Ta3Mo5 in P-4m2, No. 115 was studied in r²SCAN, where its resistivity at 300 K equals 5.9 μΩ cm.

AgAlO2 in Pna21 was studied in PBEsol+D3(BJ), where its energy of formation equals -1.95 eV per atom.

Rb2AuCuSe2 in C2/m, No. 12 was studied in SevenNet-0 (machine-learned potential), where its energy of formation equals -0.75 eV per atom.

Within LDA, Mg2Pb3S5 in R-3m, No. 166 (+1% uniaxial strain along [1-100]) is found to have a theoretical band gap of 0.21 eV.

CdAlF6 in R-3 was studied in r2SCAN+SOC, where its energy of formation equals -2.74 eV per atom.

HfSeH2 in R3m was studied in HSE, where its volume equals 11.9 Å³ per atom.

Within LDA, SnGeO4 in Pmmm (+4.5% uniaxial strain along [100]) (remark: without LO-TO splitting) is found to have a top optical phonon of 841 cm⁻¹.

Within PET-OMat-S (machine-learned potential), V3CrRu4 in Im-3m, No. 229 is found to have an energy of formation of -0.13 eV per atom.

Within MS0, CdI2-type VTe2 (-4.5% biaxial strain in the (0001) plane, other dimensions held) is found to have a density of states within about 0.2 eV of the Fermi level of 0.485 states/eV per atom, a mean Fermi velocity of 3.345 10⁵ m/s, a spin polarisation near the Fermi level of 56.81 % and a largest spin moment on one atom of 1.472 μB.

Within MACE-MPA-0 (machine-learned potential), B2CTe in I-42d is found to have a shear modulus (Hill average) of 106.7 GPa, a Young's modulus (Hill average) of 265.6 GPa, an elastic constant C11 of 293.6 GPa, an elastic constant C12 of 97.59 GPa, an elastic constant C13 of 131.3 GPa and an elastic constant C33 of 252.7 GPa.

HgZnTe2 in P-4m2, No. 115 (-3% biaxial strain in the (001) plane) was studied in evGW@r2SCAN, where its theoretical band gap equals 0.94 eV.

Ba2CdWO6 in I4/m, No. 87 (at 6 GPa) was studied in r²SCAN, where its lattice constant a equals 5.813 Å, its lattice constant c equals 8.302 Å, its density equals 7.896 g/cm³ and its mean distance to the nearest neighbour equals 2.112 Å.